First-principles data

Arsenic substituting for tellurium (As_Te) (site 2 of 5) in Be1 Cd2 Mg2 Te5 in R3m (20% As) was studied in GGA-PBE, where its calculated maximum bandgap in the neighbourhood of the Fermi energy equals 0.819 eV and its calculated electronic gap between occupied and empty levels equals 0.000 eV. Within GGA-PBEsol, P substituting for S (site 2 of 4) in Mg6S4SeTe in P3m1 (1 in 16) (remark: doubtful: the moment doesn't fit the electron count, so bands are partly filled on this k-mesh) is found to have a calculated maximum bandgap in the neighbourhood of the Fermi energy of 1.443 eV and a calculated electronic gap between occupied and empty levels of 0.000 eV.